1. Rb3H2I (space group P-3m1): r²SCAN+rVV10 mean atoms-in-molecules (AIM) charge on Rb 0.79 e, mean atoms-in-molecules (AIM) charge on H -0.78 e, mean atoms-in-molecules (AIM) charge on I -0.81 e
2. Gd3YV4O16 (space group C222): r²SCAN effective mass of electrons 1.20 m₀
3. Mn3GeS7 (space group P1): r²SCAN+rVV10 energy above the ground-state hull 109 meV/atom, cohesive energy per atom 3.91 eV/atom, calculated density 3.38 g cm⁻³
4. CaTiIr2Ga (space group I-4m2): r²SCAN D(EF) 0.50 per eV per atom
5. Li3DyEr2Te6 (space group C2/m): r²SCAN+rVV10 formation energy per atom -1.51 eV/atom
6. Mn4SiAsP2 (space group Pmm2): r²SCAN magnetization M 0.00 μB/atom
7. BiMn2InO6 (space group R3): r²SCAN+U shifted to the HSE06 gap static refractive index n(0) 3.00, ion-clamped dielectric constant 9.01, refractive index at 589 nm 2.11, zero-frequency electronic birefringence Δn(0) 0.045, birefringence Δn at 589 nm 0.328, direct absorption onset at α = 1 μm⁻¹ 1.50 eV
8. ZrCl (space group P-3m1): r²SCAN+rVV10 mean imaginary part of the interband dielectric function from 800 to 2500 nm 11
9. Sr2AcPaO6 (space group P21/c): r²SCAN Pa 5f orbital occupancy per atom 1.5, centroid of the occupied Pa 5f PDOS (E_VBM = 0) -1.32 eV, O 2p orbital occupancy per atom 4.9, centroid of the occupied O 2p PDOS (E_VBM = 0) -1.51 eV
10. ScHfRuRh (space group P4mm): r²SCAN mean atoms-in-molecules (AIM) charge on Sc 1.56 e, mean atoms-in-molecules (AIM) charge on Hf 1.61 e, mean atoms-in-molecules (AIM) charge on Ru -1.61 e, mean atoms-in-molecules (AIM) charge on Rh -1.55 e
11. Ti4GaAl5 (space group P4/m): r²SCAN abs(CQ) for Ga 35.0 MHz, max. NQR freq. (Ga) 17.5 MHz
12. MnFe3 (space group P63/mmc): r²SCAN Mn 3d orbital occupancy per atom 5.5, manganese 3d band centre (filled states only, Fermi level at zero) -3.66 eV, Fe 3d orbital occupancy per atom 6.8, iron 3d band centre (filled states only, Fermi level at zero) -2.49 eV
13. C5H9N2NaO6 (space group P-1): r²SCAN + SOC spin-splitting energy ΔE (VB) 0.00 meV, VB spin-splitting coefficient α 0.00 eV Å, conduction-band spin splitting 0.00 meV, conduction band spin splitting parameter αc 0.00 eV Å
14. Sc3Pd5 (space group Cmmm): r²SCAN average QTAIM atomic volume of Sc 10.3 Å^3, average QTAIM atomic volume of Pd 20.6 Å^3
15. SrO (space group P63/mmc): r²SCAN nearest-neighbour bond length d(Sr–O) 2.47 angstrom
16. NiSbF5 (space group P-1): r²SCAN+U calculated density 4.68 g cm⁻³
17. Sc2Hf3ZrN6 (space group C2/m): r²SCAN average volume per atom 11.6 A^3/atom
18. Ti3AuAl2 (space group P4/mmm): r²SCAN (ρλ)_max (worst transport axis) 31.2 ×10⁻¹⁶ Ω m²
19. Y2NiSn (space group P21/m): r²SCAN average volume per atom 24.1 A^3/atom
20. Zr3NbTe8 (space group R-3m): r²SCAN+rVV10 mean atoms-in-molecules (AIM) charge on Zr 1.71 e, mean atoms-in-molecules (AIM) charge on Nb 1.32 e, mean atoms-in-molecules (AIM) charge on Te -0.81 e
21. WIr (space group P4/mmm): r²SCAN real part of the dielectric function at 633 nm 3.5, imaginary part of the dielectric function at 633 nm 29
22. TaV3Mo8 (space group Cmmm): r²SCAN elastic constant C44 91.7 GPa, elastic constant C55 139 GPa, elastic constant C66 64.8 GPa
23. Fe6CN2 (space group C2/m): r²SCAN site-resolved magnetic moment (C) -0.04 μ_B
24. SrTcF6 (space group R-3): r²SCAN saturation magnetisation μ_0M_s 0.34 T
25. marcasite-type OsAs2: r²SCAN dE_g/dP 5.0 meV/GPa, calculated band gap volume deformation potential -0.89 eV, calculated dE_g^dir/d ln V -1.41 eV, bulk modulus −V(∂P/∂V) 178 GPa
26. CmHBr2 (space group P63/mmc): r²SCAN+rVV10 Cm–H nearest-neighbor distance 2.26 angstrom, Cm–Br nearest-neighbor distance 2.98 angstrom
27. Rb2PtBr3Cl (space group Amm2): HSE calculated Eg 2.98 eV
28. HfZr2TiN (space group P4/mmm): r²SCAN average QTAIM atomic volume of Hf 25.4 Å^3, average QTAIM atomic volume of Zr 17.8 Å^3, average QTAIM atomic volume of Ti 14.2 Å^3, average QTAIM atomic volume of N 12.3 Å^3
29. Lu2In (space group P63/mmc): r²SCAN nearest-neighbour bond length d(Lu–In) 3.02 angstrom, minimum Lu–Lu interatomic distance 3.28 angstrom
30. Rb2TmTe3O12 (space group R-3m): r²SCAN (remark: 4f levels left out) total magnetic moment without the 4f contribution 1 μB per formula unit, magnetization excluding 4f moments 0.041 T, Fermi-level spin polarization in percent (4f moments excluded) -96
31. Rb2CdPuO6 (space group Fm-3m): r²SCAN site-resolved magnetic moment (Pu) 1.16 μ_B, site-resolved magnetic moment (O) 0.09 μ_B
32. Hf4SnTe5 (space group C2/m): r²SCAN+rVV10 nearest-neighbour bond length d(Hf–Sn) 2.82 angstrom, nearest-neighbour bond length d(Hf–Te) 2.83 angstrom